DFT results

* FeBi2F8 in C2/m, #12: HLE16 magnetic moment 0.36 μB per atom
* NiAu, film, in (001) orientation,, approximately 14 Å thick, with Pd on the outermost Au sites: optB86b-vdW magnetic moment 0.38 μB per atom
* Pt4AgCu5, film, in (101) orientation,, thickness ≈ 8 Å, indexed as {501} in the underlying tetragonal cell, Co substituted for the outermost Cu: r²SCAN magnetic moment 0.15 μB per atom
* Pd3NiCu2 in P4/mmm, #123: HISS magnetic moment 0.19 μB per atom
* (110)-oriented ScTiCo2 surface in Fm-3m, #225, film 4.3 angstroms in thickness: r²SCAN (remark: doubtful) magnetic moment 0.07 μB per atom
* MnFe3Co3 in R3m, #160: r²SCAN magnetic moment 2.47 μB per atom
* RuRhCoAl in P3m1: r²SCAN+rVV10 magnetic moment 0.71 μB per atom
* Fe3Pd5 in P4/mmm, (110) surface, 9.6 Å film: HSE magnetic moment 1.45 μB per atom
* (100)-oriented Cs2MoOBr5 surface in I4mm, #107, film 11.2 angstroms in thickness: HSE magnetic moment 0.11 μB per atom
* (11-20)-oriented AgCuF6 surface in R-3, #148, film 5.2 angstroms in thickness: HISS magnetic moment 0.00 μB per atom
* FeCo2Pd2 in Cm: GGA-PBEsol magnetic moment 1.38 μB per atom
* (110)-oriented Cr4Rh4Ni5 surface in I4/m, #87, film 13.0 angstroms in thickness: GGA-PBEsol (remark: doubtful) magnetic moment 0.24 μB per atom
* (110)-oriented TiMnCoGe surface in F-43m, #216, film 4.1 angstroms in thickness: optPBE-vdW (remark: doubtful) magnetic moment 0.43 μB per atom
* (11-20)-oriented CsMnInCl6 surface in P312, #149, film 13.1 angstroms in thickness: r²SCAN magnetic moment 0.56 μB per atom
* FeCo2Pt, (100) film, about 7 Å thick: HISS magnetic moment 1.90 μB per atom
* Co5Cu2 in Immm, #71: AM05 magnetic moment 1.14 μB per atom